Computed values

[rev-vdW-DF2] tetragonal SrMgSi [P4/nmm]: net magnetic moment = 0.00 μB per atom
[r2SCAN meta-GGA] PbHfF6 [Fm-3m]: electronic permittivity = 2.11, lowest optical vibration at Γ = -8 cm⁻¹, highest vibration at Γ, with the longitudinal shift = 624 cm⁻¹
[r2SCAN meta-GGA] orthorhombic Hg₂BrCl [Pnma]: highest vibration at Γ, without the longitudinal shift = 273 cm⁻¹
[linear response in r²SCAN] tetragonal LiAu₈ [I4/mmm]: electron-phonon coupling λ in r2SCAN = 0.25
[r2SCAN meta-GGA] Mg2TiO4 [P4122]: electronic permittivity = 3.79, lowest optical vibration at Γ = 125 cm⁻¹, highest vibration at Γ, with the longitudinal shift = 782 cm⁻¹, mean frequency of the polar vibrations = 301 cm⁻¹
[r2SCAN meta-GGA] CsNbB2O6 [Pmn21]: density = 3.86 g/cm³, energy above competing phases = -12 meV/atom, cohesive energy = 6.37 eV/atom
[r2SCAN meta-GGA] tetragonal CaAg₅P [P4/nmm]: net magnetic moment = 0.00 μB per atom
[r2SCAN meta-GGA] orthorhombic CaSc₂S₄ [Pnma]: formation energy = -2.27 eV per atom
[r2SCAN meta-GGA] C15 LaRu₂ [Fd3̄m]: formation energy = -0.10 eV per atom
[r²SCAN+rVV10] YSc2Se3I3 [Pmmn]: volume = 32.4 Å³ per atom
[r²SCAN+rVV10] silver subfluoride (Ag₂F) [P3̄m1]: highest plasma frequency of any direction = 5.68 eV
[r2SCAN meta-GGA] La2O2Te [I4/mmm]: static dielectric constant = 21.4